Calculated properties

formula; space group; case; method; result
C3HClS3; P21/c; -; GW (G₀W₀@HSE06); theoretical band gap 4.27 eV
Al5N3Sb2; I4/mmm; -; r2SCAN+D4; theoretical band gap 0.00 eV
C4H4S2; P21; -; HSE06+D3; theoretical band gap 2.90 eV
F6In2Ti; P-3m1; -; N12-SX; theoretical smallest direct gap 3.918 eV
AgPdTa; I4mm; -; WC; volume 16.2 Å³ per atom
CoSnO3 (cobalt metastannate); R-3; under uniaxial strain of -3% in the [0001] direction, other dimensions fixed; PBEsol; net spin moment 0.60 Bohr magnetons per atom
Pd2SnZr2; P4/mbm; -; PBEsol; "electronic DOS in a window of about ±0.2 eV centered on the Fermi energy 0.490 states/eV per atom; isotropic shear modulus μ (Hill approximation) 50.86 GPa; VRH Young's modulus 136.8 GPa; elastic constant C11 208.7 GPa; elastic constant C12 114.0 GPa; elastic constant C13 123.5 GPa"
Cs2NaFeI6; P-3m1; -; r2SCAN; volume 43.4 Å³ per atom